Simulation summary

ZnTe (dopant: P, doping density: 10^16.9/cm³, growth: 1000 °C at anion share 0.3) by VASP (PBEsol with hybrid band edges) (remark: in holes, at the solubility limit) -> log₁₀(doping limit/cm⁻³) 19.30
GaSb (dopant: Be, doping density: 10^19.8/cm³, growth: 695 °C at anion share 0.9) by VASP (PBEsol with hybrid band edges) (remark: in holes, at the solubility limit) -> log₁₀(doping limit/cm⁻³) 20.08
CdTe, doped with 10^17.3 cm⁻³ As, grown at 420 °C with anion share 0.2 by VASP (PBEsol) (remark: in holes, at the solubility limit) -> log₁₀(doping limit/cm⁻³) 18.46
WS2 (dopant: Nb, doping density: 10^19.6/cm³, growth: 600 °C at anion share 0) by HSE06 defect energies with mass action (remark: in holes, at the solubility limit) -> log₁₀(doping limit/cm⁻³) 18.41
CdTe, doped with 10^17.75 cm⁻³ Li, grown at 1000 °C with anion share 0.2 by our DFT code (r²SCAN) (remark: in holes, at the solubility limit) -> log₁₀(doping limit/cm⁻³) 18.86
crystal of germanium grown at 900 °C with gallium impurities at a density of 10^20.63 cm⁻³ by our DFT code (r²SCAN) (remark: in holes, at the solubility limit) -> log₁₀(doping limit/cm⁻³) 20.94
Ge with 25% Si, doped with 10^19.45 cm⁻³ Tl, grown at 900 °C by VASP (PBEsol with hybrid band edges) (remark: in holes, at the solubility limit) -> log₁₀(doping limit/cm⁻³) 15.99
SnS (dopant: Na, doping density: 10^18.68/cm³, growth: 340 °C at anion share 1) by VASP (PBEsol with hybrid band edges) (remark: in holes, at the solubility limit) -> log₁₀(doping limit/cm⁻³) 19.83
GaAs, doped with 10^19 cm⁻³ Be, grown at 600 °C with anion share 0.5 by VASP (PBEsol with hybrid band edges) (remark: in holes, at the solubility limit) -> log₁₀(doping limit/cm⁻³) 19.54
WSe2 (dopant: Nb, doping density: 10^20.6/cm³, growth: 1100 °C at anion share 0.66) by HSE06 defect energies in mass action (remark: in holes, at the solubility limit) -> log₁₀(doping limit/cm⁻³) 21.03
CdTe, doped with 10^18.3 cm⁻³ P and 10^17 cm⁻³ Cl, grown at 625 °C with anion share 0.8 by our DFT code (r²SCAN) (remark: in holes, at the solubility limit) -> log₁₀(doping limit/cm⁻³) 17.79
BP (dopant: Be, doping density: 10^19/cm³, growth: 1100 °C at anion share 0.5) by our DFT code (r²SCAN) (remark: in holes, at the solubility limit) -> log₁₀(doping limit/cm⁻³) 19.13
CuAlO2–CuGaO2 alloy (50% CuGaO2) doped with Mg to 10^19.9 cm⁻³, grown at 1100 °C, anion share 0.6, copper share 1 and a hydrogen partial pressure of 10^−2 bar, with a post-growth anneal at 600 °C by our DFT code (r²SCAN) (remark: hydrogen from H2 or its compound with the anion, whichever gives it the lower chemical potential; in holes, at the solubility limit) -> log₁₀(doping limit/cm⁻³) 21.01
carbon-doped GaAs grown at 550 °C and anion share 0.42 with a dopant concentration of 10^15.5 cm⁻³ by HSE (33% exact exchange) defect and phase energies with PBEsol corrections in mass action (remark: in holes, at the solubility limit) -> log₁₀(doping limit/cm⁻³) 10.43
GaSb, doped with 10^18.2 cm⁻³ Zn, grown at 400 °C with anion share 0.4 and 10^−3 bar of hydrogen, annealed at 350 °C by HSE (33% exact exchange) defect energies in mass action (remark: in holes, at the solubility limit) -> log₁₀(doping limit/cm⁻³) 20.14
SnSe (dopant: Na, doping density: 10^18/cm³, growth: 340 °C at anion share 1) by VASP (PBEsol with hybrid band edges) (remark: in holes, at the solubility limit) -> log₁₀(doping limit/cm⁻³) 19.58
CdTe–ZnTe alloy (50% ZnTe) doped with P to 10^17.25 cm⁻³, grown at 1000 °C, anion share 0 and a hydrogen partial pressure of 10^0 bar, with a post-growth anneal at 400 °C by VASP (PBEsol with hybrid band edges) (remark: in holes, at the solubility limit) -> log₁₀(doping limit/cm⁻³) 18.94
4H-SiC, doped with 10^20.35 cm⁻³ Al, grown at 2200 °C with anion share 1 by HSE06 defect energies in mass action (remark: in holes, at the solubility limit) -> log₁₀(doping limit/cm⁻³) 19.38
crystal of silicon grown at 1200 °C with gallium impurities at a density of 10^20.5 cm⁻³ by HSE (25% exact exchange in Si, 33% in Ge) defect energies with mass action (remark: in holes, at the solubility limit) -> log₁₀(doping limit/cm⁻³) 20.06
4H-SiC with aluminum and tin doping concentrations of 10^20.5 and 10^17.2 cm^-3, respectively, grown at 1950 °C, an anion share of 1 and a hydrogen pressure of 10^−1 bar by VASP (PBEsol with hybrid band edges) (remark: hydrogen from H2 or its compound with the anion, whichever gives it the lower chemical potential; in holes, at the solubility limit) -> log₁₀(doping limit/cm⁻³) 17.60
GaSb–AlSb alloy (40% AlSb) doped with Ge to 10^19.33 cm⁻³, grown at 450 °C, anion share 0 and a hydrogen partial pressure of 10^−3 bar, with a post-growth anneal at 350 °C by VASP (PBEsol with hybrid band edges) (remark: in holes, at the solubility limit) -> log₁₀(doping limit/cm⁻³) 19.51
GaAs with 50% GaP, doped with 10^18.95 cm⁻³ Be, grown at 1000 °C with anion share 0.45 by VASP (PBEsol) (remark: in holes, at the solubility limit) -> log₁₀(doping limit/cm⁻³) 20.69
niobium-doped WS2 containing 5 mol% MoS2, with a dopant concentration of 10^20.6 cm⁻³, grown at 900 °C and anion share 0.87 by VASP (PBEsol with hybrid band edges) (remark: in holes, at the solubility limit) -> log₁₀(doping limit/cm⁻³) 19.99
Ge–45% Si alloy with aluminum doping of 10^17.8 cm⁻³, grown at 600 °C under a hydrogen partial pressure of 10^−1 bar and post-annealed at 300 °C by VASP (PBEsol with hybrid band edges) (remark: in holes, at the solubility limit) -> log₁₀(doping limit/cm⁻³) 19.19
niobium-doped WS2 containing 50 mol% WSe2, with a dopant concentration of 10^19.6 cm⁻³, grown at 1050 °C and anion share 0.7 by our DFT code (r²SCAN) (remark: in holes, at the solubility limit) -> log₁₀(doping limit/cm⁻³) 20.93
MoS2 (dopant: Nb, doping density: 10^20.5/cm³, growth: 1100 °C at anion share 0.3) by our DFT code (r²SCAN) (remark: in holes, at the solubility limit) -> log₁₀(doping limit/cm⁻³) 20.55
sodium-doped SnO with a dopant concentration of 10^18.85 cm⁻³, annealed at 275 °C after growth at 450 °C, an anion share of 1 and a hydrogen partial pressure of 10^−2.5 bar by our DFT code (r²SCAN) (remark: hydrogen from H2 or its compound with the anion, whichever gives it the lower chemical potential; in holes, at the solubility limit) -> log₁₀(doping limit/cm⁻³) 19.68
beryllium-doped GaAs containing 35 mol% AlAs, with a dopant concentration of 10^19 cm⁻³, grown at 875 °C and anion share 0.6 by HSE (33% exact exchange) defect energies in mass action (remark: in holes, at the solubility limit) -> log₁₀(doping limit/cm⁻³) 19.65
BAs with 15% BP, doped with 10^19 cm⁻³ Be, grown at 900 °C with anion share 0.5 by VASP (PBEsol) (remark: in holes, at the solubility limit) -> log₁₀(doping limit/cm⁻³) 19.77
4H polytype of SiC containing 10^20 Al dopant atoms/cm³ after 2200 °C growth in a 10^−1 bar hydrogen ambient with anion share 1 followed by annealing at 1200 °C by VASP (PBEsol with hybrid band edges) (remark: hydrogen from H2 or its compound with the anion, whichever gives it the lower chemical potential; in holes, at the solubility limit) -> log₁₀(doping limit/cm⁻³) 18.02
ZnTe–CdTe alloy (10% CdTe) doped with P to 10^20 cm⁻³, grown at 1000 °C, anion share 0 and a hydrogen partial pressure of 10^0 bar, with a post-growth anneal at 400 °C by our DFT code (r²SCAN) (remark: in holes, at the solubility limit) -> log₁₀(doping limit/cm⁻³) 20.31